compound  system  functional  remark  result
silicon  Nb in an interstitial position (Nb_i), charge 0, spin 1/2, about C3v symmetry, nucleus: Si with 4 Si at 2.31 to 2.35 Å, 4.84 Å from the atom with the most spin  r²SCAN on HSE06 geometries  sensitive to the k-mesh; the isotropic part lacks core polarization  Si-29 contact hyperfine constant -52.1 MHz; axial spin-dipolar term b of the ²⁹Si A-tensor (A∥ = a_iso + 2b) -4.95 MHz
bare GaN(10-10) surface  C atom (in C2H3O2; bonded to 2 O and C) of reacted acetic acid (split into C2H3O2 (on Ga) and H (on N)), at a coverage of 1.01/nm²  r²SCAN ΔSCF on r²SCAN+rVV10 geometries  not checked against measurements; other products may be lower  C 1s chemical shift in the initial-state approximation, referenced to carbon bonded to 2 O and one C in the free AcOH molecule 1.07 eV
amorphous In-Ga-Zn oxide (In:Ga:Zn = 4:2:3)  In atom (bonded to 5 O at 2.08 to 2.22 Å), defect-free, quenched sample 1  r²SCAN  such values missed their lab check, which had only other elements; a learned potential made the glass; the sign means little, as η is near 1  ¹¹⁵In NMR quadrupolar coupling parameter C_Q 153 MHz; quadrupolar asymmetry 0.90
5-atom W cluster supported on α-cristobalite SiO2(101) with a single-silanol density of 4.9 nm⁻²  -  r²SCAN+rVV10  this method missed its lab check; reactions weren't searched for, so a lower one may exist  energy of a surface-bond-breaking form relative to the ground-state intact form -3.70 eV